Formula & Symmetry & System & Theory & Remark & Result \\
\hline
Al(CH3)2ClI on the Al/Cu-terminated (101) facet of the θ phase of CuAl2 & - & - & r2SCAN+rVV10//rev-vdW-DF2 & the same calculation in rev-vdW-DF2 missed its lab check & formation energy with Al(s), CH4(g), HCl(g), HI(g) and H2(g) as reference species -2.55 eV \\
nitrided SiO2/Si(110) & - & added O atom (bonded to 2 Si at 1.61 to 1.64 Å with an angle of 140°; 0.1 Å into the amorphous SiO2 from the interface) at an N dangling bond (backed by two Si) with O in place of the N (charge 0; 0.1 Å into the amorphous SiO2 from the interface) in a stack & DFT-HSE06 & one small model of the interface & ground-state IAO charge of O -0.90 e \\
wurtzite Al0.67Sc0.33N(0001) capacitor with short-circuited Mo(110) electrodes & - & 8 cation planes thick, ordered alloy with zigzag chains of the rarer cation, bcc Mo strained to fit the film, abrupt single-domain model, with Ta in place of the metal of the electrode's first plane at its top interface, polarized toward the top interface & TASK on r2SCAN+rVV10 geometries & not checked against measurements & shift of the electron Schottky barrier at the upper interface relative to the unmodified interface 0.06 eV \\
quartz-type germanium dioxide & - & F_O-H_i, charge 0, C1 symmetry, atom: the defect's F, with 1 Ge and 1 H as neighbours & DFT-r2SCAN & - & Ge–F–H bond angle 90 degrees \\
gallium phosphide & - & Mg_Ga-Si_Ga, charge 0, Cs symmetry, local vibrational mode: the 3rd highest of 4 found about its light atoms & PBEsol at r2SCAN's lattice & - & harmonic frequency calculated in the 64-atom host supercell with one k-point 442 1/cm \\
sapphire (alumina) & - & Y_Al-Zn_Al, charge +2, spin 3/2, about C1 symmetry, nucleus: O with 3 Al at 1.91 to 2.13 Å, with the most spin & DD-PBE0 on HSE06 geometries & the ground state is unsure & isotropic ¹⁷O HFCC -18.9 MHz; ¹⁷O anisotropic hfi parameter (A∥ − a)/2 -40.3 MHz; CQ(¹⁷O) -13.0 MHz; spin density integrated over the atom's Voronoi cell 0.779 electrons \\
Hf(N(CH3)2)2Cp(NH) adsorbed on Hf/N-terminated HfN(100) & - & - & rev-vdW-DF2 & - & closest Hf(ads)–N(surf) contact 2.36 Å; shortest Hf_ads–Hf_surf distance 3.26 Å; closest N(ads)–Hf(surf) contact 2.08 Å; maximum Hf-N bond length within the adsorbate 2.45 Å; r(C–N) within the adsorbate 1.47 Å; maximum Hf-C bond length within the adsorbate 2.60 Å \\
*MoCl5 → *MoCl4 + *Cl on CO*-precovered Mo(110), 5.3 CO* nm⁻² & - & supercell area of 1.12 nm² & rev-vdW-DF2 & this method missed its lab check on clean surfaces' barriers; any barrier to entering the layer is left out & transition-state level on the energy profile, with the gas-phase reactant as zero -5.54 eV \\
uncoated beta-Ga2O3(010) & - & ordered monolayer of the carboxylic acid C5H10O2 (R-COOH → RCOO* + H*, R = butyl, H* on a surface anion), 1.46 molecules per square nanometre, with 1 in the computational cell & optB88-vdW on rev-vdW-DF2 geometries & this kind of calculation missed its lab check; such changes were mostly too negative & vacuum level shift ΔE_vac on coating, excluding band bending -1.38 eV \\
amorphous Ta2O5 with 4.7 OH groups per square nanometer & - & reaction O-H* + O-AlEt2* → (O)2AlEt* + C2H6 (later ligand exchange; following O-H* + AlEt3 → O-AlEt2* + C2H6; the grafted Al is bonded to one O and one OH of the surface), 1.27 nm² supercell & r2SCAN+rVV10 & this method missed its lab check on barriers; one patch of a glass that a learned potential made & activation energy 0.99 eV; reverse barrier from the adsorbed products 1.65 eV \\
outward diffusion of F at the Rh(100) surface & - & 1.7 F atoms/nm², from its most stable site 2.15 to 4.3 Å deep to that on the surface & r2SCAN+rVV10 on rescaled rev-vdW-DF2 geometries & not checked against measurements; the saddle leads to a state with a displaced host atom & overall barrier height excluding zero-point energy 0.03 eV \\
reaction HCl* → Cl* + H* on Si-terminated IrSi(011) (axes b < a < c) precovered with 5.1 OH per nm² & - & supercell area of 1.57 nm² & harmonic transition-state theory on RPBE//rev-vdW-DF2 & - & log10 k_fwd (s⁻¹) at 200 °C 9.5; log10 k_fwd (s⁻¹) at 300 °C 10.0; log10 k_fwd (s⁻¹) at 400 °C 10.4; log10 of the reverse rate constant in s⁻¹ at 300 °C, per site at unit coverages 7.8 \\
α-quartz silica & - & S_O-V_O, charge +1, spin 1/2, about C1 symmetry, nucleus: O with 2 Si at 1.61 Å, 1.61 Å from the atom with the most spin & PBEsol on HSE06 geometries & this charge is never the stable one & isotropic ¹⁷O HFCC -49.8 MHz; ¹⁷O anisotropic hfi parameter (A∥ − a)/2 -7.95 MHz; CQ(¹⁷O) -5.02 MHz; spin density integrated over the atom's Voronoi cell 0.054 electrons \\
surface reaction NH3* → NH2* + H* on the (0001) face of ruthenium at an initial methylcyclopentadienyl (MeCp) coverage of 1.9 nm⁻² & - & supercell area of 1.59 nm² & r2SCAN+rVV10//rev-vdW-DF2 & not checked against measurements & ΔE_rxn (species adsorbed separately) -0.46 eV \\
reaction Zr(cyclo[C(CH3)CHCCHCH])(CH3O)(MeCp)(CH3)* → Zr(CH3O)(MeCp)(CH3)* + cyclo[C(CH3)CHCCHCH]* on Al-terminated D023-ZrAl3(110) & - & - & harmonic transition-state theory on rev-vdW-DF2 & this method missed its lab check on barriers & log10 k_fwd (s⁻¹) at 200 °C 9.9; log10 k_fwd (s⁻¹) at 300 °C 10.7; log10 k_fwd (s⁻¹) at 400 °C 11.2; log10 of the reverse rate constant in s⁻¹ at 300 °C, per site at unit coverages 8.9 \\
3C-SiC (F-43m) with Be on 1.56% of the Si sites (7.6×10²⁰ cm⁻³) & - & periodic array of neutral dopants, at the undoped r2SCAN lattice, site symmetry 3m, no spin-orbit coupling & DFT-r2SCAN & not checked against measurements; another form is close in energy, and other methods may prefer it & band-unfolding weight on the Fermi surface 74 %; Be-projected weight of the band at EF 4.0 %; percentage contribution of the replaced atom to the undoped band at the Fermi level 0.4 % \\
polar orthorhombic (Pca21) Hf0.5Zr0.5O2 with Ce on 12.5% of the cation sites & - & (001) film, +2% biaxial strain, Hf14Zr14Ce4O64 SQS cell, homogeneous polarization switching via Pbcm with O crossing the cation planes & DFT-r2SCAN & not checked against measurements & ΔEsw (switching barrier) 171.2 meV per formula unit; energy of the switched state referenced to the as-built state, dopants staying on the same sites 0.0 meV per formula unit; spontaneous polarisation along c, taken as half the switched charge 76.0 μC cm⁻² \\
dissociation of RuCl2(CO)3* into RuCl2(CO)2* and CO* on the Al-terminated RuAl(100) slab precovered by C2H5 at 3.7 per nm² & - & supercell area of 1.07 nm² & r2SCAN+rVV10//rev-vdW-DF2 & the same calculation in rev-vdW-DF2 missed its lab check on clean surfaces' barriers & transition-state level on the energy profile, with the gas-phase reactant as zero -2.89 eV \\
AlMe2(OiPr) adsorbed on chlorinated monoclinic HfO2(-111), with 2.3 terminal Cl and 6.9 bridging Cl per nm² & - & coverage 0.76 per nm², intact & HSE06-D3//r2SCAN+rVV10 & not checked against measurements; counts from the monomer, though the vapour can be largely dimers & adsorption energy E_ads (negative = exothermic) -0.98 eV \\
diamond (carbon) & - & Si_C-V_C, charge -1, spin 1/2, about C2h symmetry, nucleus: C with 4 C at 1.54 to 1.56 Å, 2.49 Å from the atom with the most spin, mean of 4 alike & DFT-HSE06 & - & isotropic ¹³C hyperfine coupling constant 6.23 MHz; dipolar part of the ¹³C hyperfine interaction, (A∥ − A_iso)/2 1.58 MHz; spin density integrated over the atom's Voronoi cell 0.011 electrons; integrated s spin density inside the atomic PAW sphere 0.001 electrons; integrated p spin density inside the atomic PAW sphere 0.008 electrons \\
diplatinum silicide & I4/mmm, #139 & - & DFT-r2SCAN & - & bulk N(EF) 0.236 states/(eV atom) \\
O vacancy in the vicinity of the a-HfO2/a-La2O3 interface & - & 0.5 Å into the amorphous HfO2 from interface 1, total charge +1, reaction: H in the O vacancy → the vacancy + H on a nearby anion & DFT-r2SCAN & one path at one site in one model; the end is hardly a minimum; not checked against measurements & activation energy for the reverse reaction, Ea,r 0.00 eV; energy of the final state relative to the initial state 2.73 eV \\
hydroxylated anatase TiO2(001) slab with 4.7 terminally bound OH per nm² of surface & - & surface Ti atom (bonded to 5 O, and to O of the adsorbate; 1.7 Å below the adsorbate-free surface's top heavy atom) beside intact adsorbed MoO2Cl2, 0.78 nm⁻² coverage & r2SCAN+rVV10 & the real surface's full reconstruction is left out & smallest bonded Ti–O distance 1.88 Å; longest Ti–O bond length 2.01 Å; d(Ti–O_ads) 2.19 Å \\
amorphous ternary oxide containing indium and zinc in a mole ratio of 2 to 1 & - & O atom (neighbours Zn at 2.03 Å (which has 4 O), In at 2.14 Å (5 O), In at 2.25 Å (6 O), In at 2.29 Å (6 O); 2.67 Å from the defect) at an O vacancy (charge 0; the missing O was bonded to 3 In and 1 Zn; nearest metals In at 1.7 Å, In at 2.2 Å, Zn at 2.3 Å, In at 2.7 Å and Zn at 3.4 Å), 1 eV broadening applied, energy calibrant: measured ZnO peak & LAK with a full core hole on r2SCAN geometries & such values missed their lab check; a learned potential made the glass; it may ionize in a larger cell & O K-edge absorption threshold (taken at a cross-section of 0.25 Mb) 531.62 eV; normalized first moment of the O K-edge XAS spectrum over 528–548 eV 538.03 eV; O K-edge XAS peak position (1st of 2 peaks) 533.3 eV; O K-edge NEXAFS peak energy (2nd peak out of 2) 537.7 eV \\
MgZnO2 & Pmc21 & C on Zn's site, an ordered alloy & r2SCAN with HSE06 band edges & a charge may not be stable; the host's gap may be too narrow & (0/+2) thermodynamic transition level above the valence band edge 3.33 eV; (0/+2) thermodynamic transition level below the conduction band edge 0.53 eV \\
Ir(111)-(2×2) with 0.25 ML of O in fcc sites & - & Cl atom (bonded to P; one of 3 alike) of intact adsorbed PCl3, 0.98 nm⁻² coverage & PBEsol ΔSCF on r2SCAN+rVV10 geometries & not checked against measurements; at best metastable, as a reacted form is lower & Cl 2p3/2 binding energy shift relative to Cl bonded to P in gas-phase PCl3 (work function of the adsorbate-free surface added) -1.56 eV \\
AlMo3 & Pm-3n, #223 & Li_Al center, chemical-potential range limited by precipitation of the pure elements or by vacancies forming spontaneously, without other compounds as competing phases & PBEsol on r2SCAN geometries & not checked against measurements & Li impurity formation energy in the Mo-rich limit, referenced to bulk Li 1.08 eV; Li impurity formation energy in the Al-rich limit, referenced to bulk Li 2.03 eV \\
homogeneous gas reaction in which RuCl4 oxidatively adds HI to afford RuHCl4I & - & - & ωB97X-V & spin-contaminated; a species has a lower, rearranged form & charge on the ruthenium centre in the product by Hirshfeld partitioning 0.48 e \\
silicon & - & Pt_Si-Sb_Si, q = +1 & DFT-r2SCAN & such values missed their lab check; one k-point can split like atoms by about 0.3 eV; the frozen core may make Si's shifts 10 to 20% too large & initial-state Si 2p core-level shift ΔEB with respect to the perfect crystal for the atom at 4.9 Å from the defect centre 0.26 eV; initial-state Si 2p core-level shift ΔEB with respect to the perfect crystal for the atom at 5.0 Å from the defect centre 0.16 eV \\
HZO & Pc, #7 & Sc_Hf-V_O, O site, CN = 2 Hf + 2 Zr, ⟨d⟩ = 2.19 Å, M = 1 μB (q = 0) and 0 μB (q = -1), metastable geometry for q = 0 & DD-r2SCAN + one-dimensional multiphonon theory with HSE06 coupling & such values missed their lab check badly, and real capture can be far faster & direct MPE electron capture cross section at room temperature (initial charge 0) 2.1e-18 cm² \\
an O vacancy with added NH near the interface of amorphous HfO2 on amorphous SiO2 & - & 1.2 Å into the amorphous HfO2 from interface 1 & DFT-HSE06 & one site in one model; a metastable level; the passivant doesn't stay bonded at the defect; includes a wider rearrangement of the stack; its depth differs with its charge; this method missed its lab check & E(+2/+1) − EV, with EV of amorphous HfO2 2.53 eV \\
vapor-phase conversion of GaF3 and In(CH3)3 into Ga(CH3)F2 and In(CH3)2F by exchange of ligands & - & - & ωB97X-D3(BJ) & - & ΔSr(T = 298 K, P = 1 bar) 7.0 J/(mol K); zero-point energy correction to the reaction enthalpy 3.2 kJ mol⁻¹ \\